DFT results

cubic Xe(100) on an orthorhombic Ag$_2$BaSnS$_4$(001) substrate; r2SCAN+rVV10 with HSE06 band edges; valence offset (film less substrate) -3.00 eV; conduction offset (film less substrate) 2.65 eV
rhombohedral ZnPtF$_6$(01$\bar{1}$2) on a SiO$_2$(101) [P4$_1$2$_1$2] substrate; r2SCAN+rVV10 with HSE06 band edges; valence offset (film less substrate) 0.133 eV; conduction offset (film less substrate) -3.15 eV
cubic CsPbCl$_3$(100) on a rhombohedral Al$_2$O$_3$(0001) substrate; r2SCAN+rVV10 with HSE06 band edges; valence offset (film less substrate) 2.76 eV; conduction offset (film less substrate) -3.88 eV
orthorhombic Ge$_2$ON$_2$(110) on a hexagonal MoS$_2$(0001) substrate; r2SCAN+rVV10 with HSE06 band edges; valence offset (film less substrate) -1.59 eV; conduction offset (film less substrate) 1.42 eV
orthorhombic PbZrO$_3$(100) on a cubic Ca$_3$BiN(110) substrate; r2SCAN+rVV10 with HSE06 band edges; valence offset (film less substrate) -2.94 eV; conduction offset (film less substrate) -0.114 eV
cubic Sc$_2$O$_3$(100) on an orthorhombic ZrO$_2$(100) substrate; r2SCAN+rVV10 with HSE06 band edges; valence offset (film less substrate) 0.342 eV; conduction offset (film less substrate) 0.526 eV
cubic KZnF$_3$(100) on a trigonal La$_2$O$_3$(0001) substrate; r2SCAN+rVV10 with HSE06 band edges; valence offset (film less substrate) -2.17 eV; conduction offset (film less substrate) -1.07 eV
cubic BaF$_2$(111) on a HfO$_2$(010) [Pbca] substrate; r2SCAN+rVV10 with HSE06 band edges; valence offset (film less substrate) -1.89 eV; conduction offset (film less substrate) 0.933 eV
rhombohedral KErTe$_2$(10$\bar{1}$4) on a tetragonal CuGaS$_2$(101) substrate; r2SCAN+rVV10 with HSE06 band edges (remark: 4f levels left out); valence offset (film less substrate) 0.469 eV; conduction offset (film less substrate) -0.0679 eV
monoclinic HfZrO$_4$(001) [ferroelectric hafnia (100)] on an orthorhombic Ca$_2$Sn(001) substrate, coincidence cell 2; r2SCAN+rVV10 with HSE06 band edges; valence offset (film less substrate) -5.28 eV; conduction offset (film less substrate) 0.0639 eV
rhombohedral NaHoS$_2$(10$\bar{1}$4) on a monoclinic TaON(111) substrate; r2SCAN+rVV10 with HSE06 band edges (remark: 4f levels left out); valence offset (film less substrate) 1.01 eV; conduction offset (film less substrate) 1.04 eV
cubic BaTe(100) on a cubic GaAs(100) substrate; r2SCAN+rVV10 with HSE06 band edges; valence offset (film less substrate) -0.917 eV; conduction offset (film less substrate) -0.180 eV
hexagonal InN(10$\bar{1}$0) on a cubic AgCl(100) substrate; r2SCAN+rVV10 with HSE06 band edges; valence offset (film less substrate) 0.518 eV; conduction offset (film less substrate) -1.16 eV
cubic NaI(110) on a tetragonal AgInTe$_2$(110) substrate; r2SCAN+rVV10 with HSE06 band edges; valence offset (film less substrate) -1.65 eV; conduction offset (film less substrate) 2.02 eV
R-3m KErS2(10-14) on F-43m CdSe(110); r2SCAN+rVV10 with HSE06 band edges (remark: 4f levels left out); valence offset (film less substrate) -0.413 eV; conduction offset (film less substrate) 1.40 eV
cubic ZnTe(110) on a cubic TiNiSn(110) substrate; r2SCAN+rVV10 with HSE06 band edges; valence offset (film less substrate) -0.813 eV; conduction offset (film less substrate) 0.625 eV